1. BeHg2Te3 (space group P3m1): HSE06 calculated widest band gap in the vicinity of the Fermi level 0.550 eV, calculated electronic gap between occupied and empty levels 0.550 eV
2. TiCoGe2 (space group P4/nmm), neutral Ge vacancy (4-fold site), 32-atom supercell, referenced to the pure elements: HSE06 (remark: doubtful: it includes the strain energy of another functional's geometry) ΔE_f 3.05 eV
3. Hf6CN (space group P-31c), Zr substituting for Hf, 1 in 24: PBEsol N(E) within ~0.4 eV of E_F 0.747 states/eV per atom
4. Ca5Au4Ge (space group P4/mmm): SOGGA (remark: doubtful: it includes the strain energy of another functional's geometry) E_form -0.64 eV per atom
5. Ge2Si (space group Pmm2), substitutional P impurity at the Si site (site 1 of 4), 1 out of 16: LDA (remark: doubtful) energy of substitution 0.37 eV
6. CsNa2CuS2 (space group I4/mmm), (100) surface, 9.9 Å film: PBEsol mean distance to the closest neighbouring atom 2.492 Å, vertical distance between the film's topmost and bottommost nuclei 7.575 Å, closest atom–atom distance 2.104 Å
7. BeZn3Se4(11-20) surface (space group R3m), film thickness 7.8 Å: r2SCAN+rVV10 E_vac − E_CBM 3.32 eV
8. Mg4Rh3Cu (space group I4/mmm), (100) surface, 4.4 Å film: HSE06 N(E) within ~0.2 eV of E_F 0.348 states/eV per atom
9. MoPd5, slab model of the (10-10) surface, approximately 8 Å in thickness, {11-20}-oriented with respect to the parent hexagonal axes: PBEsol calculated band-gap energy 0.00 eV
10. K2TeSe3 (space group P21/c), Sb substituting for Se (site 3 of 3), 1 in 12: HSE06 (remark: doubtful: the k-mesh, or the interpolation on it, may be too coarse) calculated electronic gap between occupied and empty levels 0.070 eV
11. Ga5AlAs2Sb4 (space group Cm), neutral interstitial H atom, supercell of 36 atoms: HSE06 calculated widest band gap in the vicinity of the Fermi level 0.427 eV, calculated electronic gap between occupied and empty levels 0.000 eV
12. Nb2VSe4(010) surface (space group C2/m), film thickness 3.4 Å: HSE06 (remark: not the ground state; doubtful) calculated band-gap energy 0.98 eV
13. Ti3Ni5 (space group Amm2): MEAM (force field) Voigt–Reuss–Hill shear modulus 58.63 GPa, Young's modulus (Voigt–Reuss–Hill average) 154.2 GPa, maximum zone-centre phonon frequency ω_max of the modelled cell 335.2 1/cm, alloy formation energy referenced to the P63/mmc phases of titanium and nickel -347.1 meV per atom, ν (Hill average) 0.315, polycrystalline longitudinal sound velocity 5.543 km s⁻¹
14. ScIrGa(10-10) surface (space group P-62m), film thickness 6.1 Å: r2SCAN+SOC surface formation energy 1.73 J/m^2
15. Mg2Ga2S5 (space group P-3m1), two-dimensional (2D) nanosheet, 2-layer-thick film: r2SCAN+D3(BJ) direction-averaged hole mass m_h (harmonic mean) 0.609 m_0
16. Ta11Ru (space group Immm): SevenNet-0 (machine-learned potential) frequency of the lowest Γ-point optical mode (negative values denote imaginary frequencies) 47.96 1/cm
17. zinc monoselenide(11-20) surface (space group R3m), film thickness 8.0 Å: HSE06 E_vac − E_CBM 3.30 eV; vs experiment: ZnSe (F-43m): electron affinity = 4.09 eV (approximate value)
18. Mn4AlSnC2(11-20) surface (space group P-6m2), film thickness 4.4 Å: HISS (remark: not the ground state; doubtful) vacuum work function 3.99 eV
19. ZnSiPAs (space group I2_12_12_1), substitutional Te impurity at the P site, 1 out of 8: HSE06 calculated widest band gap in the vicinity of the Fermi level 1.628 eV, calculated electronic gap between occupied and empty levels 0.000 eV
20. Rh5Sn (space group Cmmm), neutral Rh vacancy (site 1 of 3), 36-atom simulation cell, Rh-rich chemical potentials: LDA (remark: doubtful: it includes the strain energy of another functional's geometry) ΔE_f 1.24 eV
21. cubic perovskite TlMnCl3 (space group Pm-3m), O substituting for Cl, 1 in 18: PBEsol M_tot per cell 1 μ_B, largest on-site spin moment 4.227 μ_B
22. RbCdBiBrCl5 (space group P1): PET-OMAD-S (machine-learned potential) Voigt–Reuss–Hill shear modulus 4.40 GPa, Young's modulus (Voigt–Reuss–Hill average) 11.83 GPa, maximum zone-centre phonon frequency ω_max of the modelled cell 235.9 1/cm, excess enthalpy over a mechanical mixture of P312 RbCdBiBr6 and P312 RbCdBiCl6 -0.244 meV per atom, ν (Hill average) 0.343, polycrystalline longitudinal sound velocity 2.247 km s⁻¹
23. PdSbF6 (space group Fm-3m), (001) surface, 4.2 Å film: WC vacuum work function 7.04 eV
24. BaPdCuGa2(110) surface (space group P4/nmm), film thickness 10.9 Å: r2SCAN N(E) within ~0.2 eV of E_F 0.499 states/eV per atom
25. CaGa4O7 (space group C2/c), substitutional Ti impurity at the Ga site (site 2 of 2), 1 out of 8: r2SCAN energy of substitution -1.82 eV
26. RbCdInCl6(11-20) surface (space group P312), film thickness 6.7 Å: N12 IP 7.33 eV
27. Y3PSb2(001) surface (space group I4/mmm), film thickness 8.9 Å: r2SCAN N(E) within ~0.2 eV of E_F 0.115 states/eV per atom
28. Ti4TaAl5 (space group P2/m): PET-OMat-S (machine-learned potential) bulk modulus K 119 GPa
29. MgCd2SSe2(11-20) surface (space group P3m1), film thickness 3.9 Å: r2SCAN IP 6.11 eV
30. CaY6Se8 (space group Fm-3m), neutral Se vacancy (6-fold site), supercell of 60 atoms: r2SCAN (remark: doubtful) N(E) within ~0.4 eV of E_F 0.348 states/eV per atom
31. Ga5N2As2Sb(11-20) surface (space group R3m), film thickness 5.6 Å: HSE06 E_vac − E_CBM 4.17 eV
32. Zn2Mo3O8 (space group P6_3mc), substitutional Si impurity at the O site (next to 2 Mo and 1 Zn), 1 out of 16: r2SCAN+D3(BJ) (remark: doubtful: the reference from which the result counts may be unsound) energy of substitution 3.82 eV